{"formula": "AlB2N2P", "sg": "#156", "case": "C_P (3-fold site), x_C = 25%", "xc": "r2SCAN+rVV10", "D(E) averaged from about 0.4 eV below to about 0.4 eV above E_F [states/eV per atom]": 0.073}
{"formula": "Hf2Ge", "sg": "#140", "case": "Y_Hf, on 1 of 16 sublattice sites", "xc": "PBEsol", "D(E) averaged from about 0.4 eV below to about 0.4 eV above E_F [states/eV per atom]": 0.518}
{"formula": "Hf2Ti3Al2C3", "sg": "R-3m", "xc": "vdW-DF2", "D(E) averaged from about 0.4 eV below to about 0.4 eV above E_F [states/eV per atom]": 0.350}
{"formula": "Sr2LiPd4Sb3", "sg": "#115", "xc": "r2SCAN", "D(E) averaged from about 0.4 eV below to about 0.4 eV above E_F [states/eV per atom]": 0.412}
{"formula": "Pt2Pd5", "sg": "#12", "case": "Va_Pt (q = 0), 28-atom simulation cell", "xc": "HSE06", "D(E) averaged from about 0.4 eV below to about 0.4 eV above E_F [states/eV per atom]": 1.209}
{"formula": "Ca2AuZn4Si3", "sg": "#115", "case": "Au_i (q = 0), 30-atom simulation cell", "xc": "HSE06", "D(E) averaged from about 0.4 eV below to about 0.4 eV above E_F [states/eV per atom]": 0.180}
{"formula": "Zn3Al4Ga", "sg": "#166", "xc": "HSE06", "D(E) averaged from about 0.4 eV below to about 0.4 eV above E_F [states/eV per atom]": 0.281, "highest zone-center phonon frequency of the computed cell [cm⁻¹]": 300.8}
{"formula": "4Hc-TaSe2", "sg": "#186", "case": "Bi_Ta (site 1 of 2), on 1 of 12 sublattice sites", "xc": "rev-vdW-DF2", "D(E) averaged from about 0.4 eV below to about 0.4 eV above E_F [states/eV per atom]": 0.639}
{"formula": "TiFe3C", "sg": "Pm-3m", "xc": "LDA", "D(E) averaged from about 0.4 eV below to about 0.4 eV above E_F [states/eV per atom]": 0.697}
{"formula": "Ti2AlN MAX phase", "xc": "LAK", "D(E) averaged from about 0.4 eV below to about 0.4 eV above E_F [states/eV per atom]": 0.421}
{"formula": "Ta3NbV", "sg": "C2/m", "case": "W substituting for Ta (next to 2 Nb, 8 Ta and 4 V), 8.33% W", "xc": "r2SCAN", "remark": "doubtful: the k-mesh, or the interpolation on it, may be too coarse", "D(E) averaged from about 0.4 eV below to about 0.4 eV above E_F [states/eV per atom]": 1.284}
{"formula": "IrPt4Pd3", "sg": "#12", "case": "Va_Pd (q = 0) (next to 4 Pd and 8 Pt), 32-atom simulation cell", "xc": "r2SCAN+D3(BJ)+SOC", "D(E) averaged from about 0.4 eV below to about 0.4 eV above E_F [states/eV per atom]": 1.283}
{"formula": "LaCo2SiN", "sg": "#63", "xc": "HSE06", "D(E) averaged from about 0.4 eV below to about 0.4 eV above E_F [states/eV per atom]": 0.266, "near-E_F spin polarization [%]": 5.63, "maximum atom-resolved spin moment [Bohr magnetons]": 1.891}
{"formula": "Li3SrNb4O12", "sg": "#204", "case": "Va_O (q = 0), 40-atom simulation cell", "xc": "HISS", "D(E) averaged from about 0.4 eV below to about 0.4 eV above E_F [states/eV per atom]": 0.146}
{"formula": "Nb5Ge3", "sg": "Fmmm", "case": "Ir substituting for Ge (10-fold site), 1 in 12", "xc": "r2SCAN", "D(E) averaged from about 0.4 eV below to about 0.4 eV above E_F [states/eV per atom]": 0.433}
{"formula": "YV2Al4", "sg": "I4/mmm", "case": "neutral Y vacancy, 28-atom cell", "xc": "optPBE-vdW", "D(E) averaged from about 0.4 eV below to about 0.4 eV above E_F [states/eV per atom]": 0.775}
{"formula": "Zr2WSi2", "sg": "#127", "case": "Va_W (q = 0), 30-atom simulation cell", "xc": "r2SCAN+SOC", "D(E) averaged from about 0.4 eV below to about 0.4 eV above E_F [states/eV per atom]": 0.367}
{"formula": "Sc3AsTe3", "sg": "#11", "case": "Va_Sc (q = 0) (next to 1 As and 5 Te), 28-atom simulation cell", "xc": "r2SCAN", "D(E) averaged from about 0.4 eV below to about 0.4 eV above E_F [states/eV per atom]": 0.325}
{"formula": "Y8Ge3PS4", "sg": "#166", "case": "S_Ge (q = 0), 32-atom simulation cell", "xc": "HSE06", "D(E) averaged from about 0.4 eV below to about 0.4 eV above E_F [states/eV per atom]": 0.202}
{"formula": "Zr2C", "sg": "C2/m", "case": "F substituting for C, 1 in 12", "xc": "PBEsol", "D(E) averaged from about 0.4 eV below to about 0.4 eV above E_F [states/eV per atom]": 0.600}
{"formula": "YTaGe", "sg": "I4/mmm", "xc": "r2SCAN-L", "D(E) averaged from about 0.4 eV below to about 0.4 eV above E_F [states/eV per atom]": 0.856}
{"formula": "Y4Zn3Sn", "sg": "R-3m", "case": "Cd substituting for Sn, 14.3% Cd", "xc": "r2SCAN+D3(BJ)-ATM", "D(E) averaged from about 0.4 eV below to about 0.4 eV above E_F [states/eV per atom]": 0.634}
{"formula": "Hf5Pd3", "sg": "P4/mmm", "xc": "r2SCAN", "D(E) averaged from about 0.4 eV below to about 0.4 eV above E_F [states/eV per atom]": 0.728}
{"formula": "Ge2SiC", "sg": "#6", "case": "P_Si (next to 3 C), on 1 of 6 sublattice sites", "xc": "r2SCAN", "remark": "doubtful: the average over energy may be far from the value at the Fermi level itself, and can even change the other way", "D(E) averaged from about 0.4 eV below to about 0.4 eV above E_F [states/eV per atom]": 0.089}
{"formula": "La2Cu3ZnAl4", "sg": "#115", "case": "Cu_Al (q = 0) (site 1 of 3), 30-atom simulation cell", "xc": "PBEsol", "D(E) averaged from about 0.4 eV below to about 0.4 eV above E_F [states/eV per atom]": 0.621}
{"formula": "Ba2MgAg2", "sg": "#127", "case": "Li_Mg, on 1 of 6 sublattice sites", "xc": "mBEEF", "D(E) averaged from about 0.4 eV below to about 0.4 eV above E_F [states/eV per atom]": 0.689}
{"formula": "Pd8Ga2Ge", "sg": "Immm", "case": "neutral Pd vacancy (next to 2 Ga, 2 Ge and 7 Pd), 33-atom cell", "xc": "HSE06", "D(E) averaged from about 0.4 eV below to about 0.4 eV above E_F [states/eV per atom]": 0.278}
{"formula": "Sr2Zn3InAl4", "sg": "P-4m2", "case": "neutral In-on-Al antisite (site 2 of 3), 30-atom cell", "xc": "r2SCAN", "D(E) averaged from about 0.4 eV below to about 0.4 eV above E_F [states/eV per atom]": 0.303}
{"formula": "NbIr", "sg": "#51", "case": "Ti_Nb (site 2 of 2), on 1 of 12 sublattice sites", "xc": "PBEsol", "D(E) averaged from about 0.4 eV below to about 0.4 eV above E_F [states/eV per atom]": 0.860}
{"formula": "Ba5V5O14", "sg": "P-3m1", "case": "Bi substituting for V (site 2 of 3), 1 in 5", "xc": "r2SCAN", "D(E) averaged from about 0.4 eV below to about 0.4 eV above E_F [states/eV per atom]": 0.178, "maximum atom-resolved spin moment [Bohr magnetons]": 1.225}
{"formula": "Sc4IrCu2Al", "sg": "R-3m", "case": "Ag substituting for Cu, 1 in 8", "xc": "HISS", "D(E) averaged from about 0.4 eV below to about 0.4 eV above E_F [states/eV per atom]": 0.453}
{"formula": "Zr2Ti3NbN6", "sg": "#156", "xc": "r2SCAN+D3(BJ)-ATM", "D(E) averaged from about 0.4 eV below to about 0.4 eV above E_F [states/eV per atom]": 0.389}